{"compound": "the gas-phase reaction Hf(CH3O)(MeCp)2(CH3) + SiH(NH2)3 → HfH(CH3O)(MeCp)2 + Si(CH3)(NH2)3", "system": "second reactant: a molecular model of a hydride on nitride; surface modeled: silicon nitride", "method": "ωB97M-V//ωB97X-D3(BJ)", "κ_Eck at 100 °C for the highest-lying TS": 1, "κ_Eck at 200 °C for the highest-lying TS": 1, "κ_Eck at 300 °C for the highest-lying TS": 1, "κ_Eck at 400 °C for the highest-lying TS": 1}